B2GP-PLYP-D3(BJ)//ωB97X-D3(BJ) predicts that the gas-phase dissociation CuF(vtms) → CuF + SiMe3(vinyl) (vtms: vinyltrimethylsilane) (remark: not checked against measurements) has a bond dissociation energy at 0 K of 2.14 eV.
ωB97M-V//ωB97X-D3(BJ) gives vapor-phase TiCl2(NH2) splitting into neutral TiCl2 and NH2 fragments (remark: not checked against measurements) a bond dissociation energy at 0 K of 3.79 eV.
r2SCAN-D4//ωB97X-D3(BJ) predicts that the gas-phase dissociation GaMe3(OMe2) → GaMe2(OMe2) + CH3 (remark: not checked against measurements) has a bond dissociation energy at 0 K of 3.06 eV.
CCSD(T)//ωB97X-D3(BJ) predicts that the removal of one fluorine atom from an isolated GaF(NH2) molecule to leave Ga(NH2) (remark: not checked against measurements) has a bond dissociation energy at 0 K of 3.50 eV.
r2SCAN-D4//ωB97X-D3(BJ) gives the gas-phase dissociation Rh(allyl)(CO)2 → Rh(CO)2 + allyl (remark: not checked against measurements) a bond dissociation energy at 0 K of 3.16 eV.
ωB97M-V//ωB97X-D3(BJ) gives the gas-phase dissociation Nb(O)H3 → NbH3 + O (remark: not checked against measurements; unsure, as CCSD(T) disagrees; a structure keeps a stray imaginary mode) a bond dissociation energy at 0 K of 7.77 eV.
r2SCAN-D4//ωB97X-D3(BJ) predicts that the gas-phase dissociation CHBr → CH + Br (remark: not checked against measurements; a ground state's spin is unsure) has a bond dissociation energy at 0 K of 3.67 eV.
B2GP-PLYP-D3(BJ)//ωB97X-D3(BJ) gives the gas-phase dissociation RhCp(CO)2 → Rh(CO)2 + Cp (remark: not checked against measurements) a bond dissociation energy at 0 K of 4.09 eV.
CCSD(T)//ωB97X-D3(BJ) gives the removal of one chlorine atom from an isolated SnCl3I molecule to leave SnCl2I (remark: not checked against measurements) a bond dissociation energy at 0 K of 3.52 eV.
r2SCAN-D4//ωB97X-D3(BJ) predicts that the gas-phase dissociation ZnEt(CF3) → Zn(CF3) + C2H5 (remark: not checked against measurements) has a bond dissociation energy at 0 K of 2.65 eV.
r2SCAN-D4//ωB97X-D3(BJ) predicts that the gas-phase dissociation ReO2F2 → ReOF2 + O (remark: not checked against measurements) has a bond dissociation energy at 0 K of 6.07 eV.
CCSD(T)//ωB97X-D3(BJ) predicts that the removal of one hydrogen atom from an isolated GaH(AsH3) molecule to leave Ga(AsH3) (remark: not checked against measurements) has a bond dissociation energy at 0 K of 2.84 eV.